1. one HF molecule on suspended graphene with a pore of one removed hexagon (six atoms): r2SCAN+rVV10 (remark: r2SCAN+rVV10 missed its lab check on the few such cases measured; one such state, which may not be the lowest) energy relative to the free gas (dissociated and chemisorbed) -4.06 eV
2. one H2O molecule on free-standing monolayer h-BN with a four-atom hole (one N and its three neighbours) whose 6 rim atoms each carry one H: r2SCAN+rVV10 (remark: r2SCAN+rVV10 missed its lab check on the few such cases measured) energy relative to the free gas (at the transition state for passing through) 0.43 eV, adsorption energy (in its physisorption well, negative if bound) -0.420 eV, barrier to pass through the sheet from its physisorption well 0.85 eV
3. one N2 molecule on free-standing monolayer 1H-MoS2 with a vacancy of one Mo and three of its S neighbours (cut from the upper face): r2SCAN+rVV10 (remark: r2SCAN+rVV10 missed its lab check on the few such cases measured; the defect has reconstructed, with an atom moved to another site; one such state, which may not be the lowest) energy relative to the free gas (chemisorbed) 0.002 eV
4. one N2 molecule on free-standing monolayer 1H-WS2 with two S vacancies, one in each face and as close as they can be: HSE06-D3(BJ) on r2SCAN+rVV10 geometries (remark: r2SCAN+rVV10 missed its lab check on the few such cases measured; one such state, which may not be the lowest) energy relative to the free gas (dissociated and chemisorbed) -2.69 eV
5. one O2 molecule on free-standing pristine monolayer InSe: RPBE-D3(0) on r2SCAN+rVV10 geometries (remark: r2SCAN+rVV10 missed its lab check on the few such cases measured; bonds of the sheet break open; one such state, which may not be the lowest) energy relative to the free gas (dissociated and chemisorbed) -3.07 eV
6. one Ne atom on free-standing pristine monolayer 1H-MoTe2: r2SCAN+rVV10 (remark: r2SCAN+rVV10 missed its lab check on the few such cases measured) energy relative to the free gas (at the transition state for passing through) 5.48 eV, adsorption energy (in its physisorption well, negative if bound) -0.049 eV, energy relative to the free gas (in its well within the opening) 4.97 eV, barrier to pass through the sheet from its physisorption well 5.53 eV, barrier from its well within the opening to the highest point of its way through 0.51 eV